Computed values

LAK run on SrMg₈Zn₄ in I4/mmm finished: near-Fermi-level density of states (DOS, window half-width ≈ 0.4 eV) = 0.362 states/eV per atom
SOGGA run on Ti₂Ru₃Ga in P3̄m1, neutral Ti antisite on the Ru site (next to 1 Ga, 6 Ru and 7 Ti), simulation box of 36 atoms finished: near-Fermi-level density of states (DOS, window half-width ≈ 0.4 eV) = 0.549 states/eV per atom
rev-vdW-DF2 run on CaMgScIn in F4̄3m finished: near-Fermi-level density of states (DOS, window half-width ≈ 0.4 eV) = 0.688 states/eV per atom
r2SCAN run on CrPt₉Ga₂ in P4/mmm, Ga-site Si, substitution level 1/8 finished: near-Fermi-level density of states (DOS, window half-width ≈ 0.4 eV) = 0.724 states/eV per atom, spin polarization around the Fermi energy = 26.31 %, net spin magnetization integrated over the cell = 11.71 μ_B, largest single-site spin moment (m_max) = 3.215 μ_B
PBEsol run on TiPd2Zn3 in P4mm, neutral Ti vacancy, 24-atom cell finished: near-Fermi-level density of states (DOS, window half-width ≈ 0.4 eV) = 0.575 states/eV per atom, net spin magnetization integrated over the cell = 0.000 μ_B, largest single-site spin moment (m_max) = 0.000 μ_B
PBEsol run on Y₄SiPTe₂ in P2/m finished: near-Fermi-level density of states (DOS, window half-width ≈ 0.4 eV) = 0.280 states/eV per atom, isotropic shear modulus μ (Hill approximation) = 45.84 GPa, aggregate Young's modulus Y (VRH) = 113.7 GPa, highest Γ-point phonon frequency of the simulation cell = 313.9 cm^-1, Poisson's ratio (Voigt–Reuss–Hill average) = 0.240, aggregate compressional wave velocity V_P = 4.967 km/s
r²SCAN+rVV10 run on LaFe3Ge2 in P63/mmc, neutral N interstitial, 36-atom cell finished: near-Fermi-level density of states (DOS, window half-width ≈ 0.4 eV) = 0.617 states/eV per atom, spin polarization around the Fermi energy = -27.15 %, largest single-site spin moment (m_max) = 2.850 μ_B
r2SCAN run on rhombohedral LaCuO₃, La-site Ra, 25% Ra-doped finished: near-Fermi-level density of states (DOS, window half-width ≈ 0.4 eV) = 0.276 states/eV per atom
SOGGA run on TaNb5Ir2 in P-4m2, neutral Nb-on-Ir antisite, 32-atom cell finished: near-Fermi-level density of states (DOS, window half-width ≈ 0.4 eV) = 0.741 states/eV per atom
r2SCAN run on Co₂B in I4/mcm, Co-site Sb, substitution level 1/16 finished: near-Fermi-level density of states (DOS, window half-width ≈ 0.4 eV) = 0.597 states/eV per atom, spin polarization around the Fermi energy = -54.80 %, largest single-site spin moment (m_max) = 1.584 μ_B
WC run on Sr₂NiZn₃Ga₄ in C222, Ga-site Pb (site 1 of 3), substitution level 1/12 finished: near-Fermi-level density of states (DOS, window half-width ≈ 0.4 eV) = 0.471 states/eV per atom
HSE06 run on Co₆HfZr₂Si₆ in I4/mmm, Si-site Bi (site 1 of 3), 4.17% Bi-doped finished: near-Fermi-level density of states (DOS, window half-width ≈ 0.4 eV) = 0.306 states/eV per atom